Simulation summary

Within DFT-PBE, the lutetium gallium aluminum oxide LuGaAl2O6 (space group Cm) is found to have an electron effective mass m* of 0.35 m₀.